## WMoCuAl9 (P312)
optB88-vdW results
density of electronic states g(E) within roughly 0.4 eV on either side of the Fermi level: 0.470 states/eV per atom

## In4Ga3P2As5 (R3m, #160), neutral As-site vacancy (site 4 of 5), 42-atom cell, from the pure elements
PET-OMat-S (machine-learned potential) results
defect formation energy: 1.78 eV

## Hf3Ni2Zn (P4/mmm, #123)
GAM results
density of electronic states g(E) within roughly 0.4 eV on either side of the Fermi level: 0.966 states/eV per atom

## YWO4 (C2/c, #15), neutral H at an interstitial site, 24-atom cell
r²SCAN results
density of electronic states g(E) within roughly 0.4 eV on either side of the Fermi level: 0.286 states/eV per atom